[r2SCAN] trigonal Zr2HfCN2 in P-3m1: density of electronic states g(E) within roughly 0.2 eV on either side of the Fermi level = 0.266 states/eV per atom
[r2SCAN] tetrataenite (NiFe), (110) slab, 5.2 Å thick film: density of electronic states g(E) within roughly 0.2 eV on either side of the Fermi level = 0.828 states/eV per atom, near-EF spin polarization = -65.26 %, maximum local spin moment = 3.174 μ_B
[PBEsol] hexagonal TiS in P-6m2 (remark: doubtful): density of electronic states g(E) within roughly 0.2 eV on either side of the Fermi level = 0.189 states/eV per atom
[PBE] CoFe in R-3m, (11-20) surface, 8.7 Å film: density of electronic states g(E) within roughly 0.2 eV on either side of the Fermi level = 1.208 states/eV per atom, near-EF spin polarization = -48.12 %, maximum local spin moment = 2.824 μ_B
[PBEsol] orthorhombic CoFeMn in Fmm2, (100) slab, 5.5 Å thick film (remark: doubtful): density of electronic states g(E) within roughly 0.2 eV on either side of the Fermi level = 1.384 states/eV per atom, near-EF spin polarization = -16.04 %, maximum local spin moment = 3.711 μ_B
[WC] PtAl in P4/mmm, (101) surface, 12.8 Å film: density of electronic states g(E) within roughly 0.2 eV on either side of the Fermi level = 0.278 states/eV per atom
[PBEsol] orthorhombic TiZrHfN3 in Imm2, (010) slab, 4.4 Å thick film: density of electronic states g(E) within roughly 0.2 eV on either side of the Fermi level = 0.465 states/eV per atom
[LDA] FePd in R-3m, (11-20) surface, 8.1 Å film: density of electronic states g(E) within roughly 0.2 eV on either side of the Fermi level = 0.912 states/eV per atom, near-EF spin polarization = -69.73 %, maximum local spin moment = 3.168 μ_B
[PBEsol] trigonal Ni2Co3Ir in P-3m1: density of electronic states g(E) within roughly 0.2 eV on either side of the Fermi level = 1.300 states/eV per atom, near-EF spin polarization = -45.77 %, maximum local spin moment = 1.751 μ_B
[PBE] tetragonal BiPb in P4/mmm, (110) slab, 15.0 Å thick film: density of electronic states g(E) within roughly 0.2 eV on either side of the Fermi level = 0.646 states/eV per atom
[r2SCAN+rVV10] B20 NiSi in P2_13, (001) slab, 6.7 Å thick film: density of electronic states g(E) within roughly 0.2 eV on either side of the Fermi level = 0.353 states/eV per atom
[r2SCAN] zinc-blende FeN in F-43m, (110) slab, 8.9 Å thick film (remark: doubtful): density of electronic states g(E) within roughly 0.2 eV on either side of the Fermi level = 0.578 states/eV per atom
[rev-vdW-DF2] TiNbP2 in Imm2, (100) surface, 5.0 Å film: density of electronic states g(E) within roughly 0.2 eV on either side of the Fermi level = 0.784 states/eV per atom
[PBE] Ag in Fm-3m, (111) surface, 7.2 Å film (remark: doubtful: the differences between the cells may be largely numerical noise or rounding): density of electronic states g(E) within roughly 0.2 eV on either side of the Fermi level = 0.306 states/eV per atom
[PBE+D3(BJ)] 2H-TaS2, freestanding sheet, N = 2 layers: density of electronic states g(E) within roughly 0.2 eV on either side of the Fermi level = 0.745 states/eV per atom
[r2SCAN] rhombohedral MoWN in R3m, (11-20) slab, 4.3 Å thick film: density of electronic states g(E) within roughly 0.2 eV on either side of the Fermi level = 0.723 states/eV per atom
[LDA (VWN)] body-centered cubic W, (111) slab, 7.3 Å thick film: density of electronic states g(E) within roughly 0.2 eV on either side of the Fermi level = 0.869 states/eV per atom
[r2SCAN] cubic TaC: density of electronic states g(E) within roughly 0.2 eV on either side of the Fermi level = 0.305 states/eV per atom, average electron speed at the Fermi level = 9.961 10⁵ m/s
[rev-vdW-DF2] monoclinic PtIr in C2/m, (100) slab, 13.5 Å thick film: density of electronic states g(E) within roughly 0.2 eV on either side of the Fermi level = 1.399 states/eV per atom
[PBE] Mo2CoS4 in C2/m, (100) surface, 16.6 Å film: density of electronic states g(E) within roughly 0.2 eV on either side of the Fermi level = 0.558 states/eV per atom
[PBEsol] MgAu, (110)-oriented film, about 9 Å thick, with silver in place of the outermost gold: density of electronic states g(E) within roughly 0.2 eV on either side of the Fermi level = 0.382 states/eV per atom
[LDA] monoclinic Ni2PtCoSi4 in P2_1/m, (100) slab, 7.7 Å thick film: density of electronic states g(E) within roughly 0.2 eV on either side of the Fermi level = 0.455 states/eV per atom
[LDA] rock-salt TiN, (001) slab, 6.3 Å thick film: density of electronic states g(E) within roughly 0.2 eV on either side of the Fermi level = 0.378 states/eV per atom
[PBE] trigonal MoW2Nb3 in P3m1: density of electronic states g(E) within roughly 0.2 eV on either side of the Fermi level = 0.650 states/eV per atom
[PBEsol] trigonal FeAuTe2 in P-3m1, (10-10) slab, 7.2 Å thick film (remark: doubtful): density of electronic states g(E) within roughly 0.2 eV on either side of the Fermi level = 1.031 states/eV per atom
[WC] orthorhombic PdSi in Pmmn, (001) slab, 15.0 Å thick film: density of electronic states g(E) within roughly 0.2 eV on either side of the Fermi level = 0.177 states/eV per atom
[LDA] 2H-VS2 in P63/mmc, sheet, 2 layers: density of electronic states g(E) within roughly 0.2 eV on either side of the Fermi level = 0.638 states/eV per atom, near-EF spin polarization = -15.41 %, maximum local spin moment = 0.762 μ_B
[PW91] cubic InPdLi2 in F-43m, (110) slab, 8.9 Å thick film: density of electronic states g(E) within roughly 0.2 eV on either side of the Fermi level = 0.481 states/eV per atom
[PBE] Co2ZrSi2 in I4/mmm, (100) surface, 7.4 Å film: density of electronic states g(E) within roughly 0.2 eV on either side of the Fermi level = 0.996 states/eV per atom
[LDA] MgCuSe2 in Pmn21, (100) surface, 6.0 Å film: density of electronic states g(E) within roughly 0.2 eV on either side of the Fermi level = 0.708 states/eV per atom
[PBEsol] CsSeO4 in I41/amd, (001) surface, 10.9 Å film: density of electronic states g(E) within roughly 0.2 eV on either side of the Fermi level = 1.372 states/eV per atom
[LDA] WPb2 in P6222, (0001) surface, 7.6 Å film: density of electronic states g(E) within roughly 0.2 eV on either side of the Fermi level = 1.327 states/eV per atom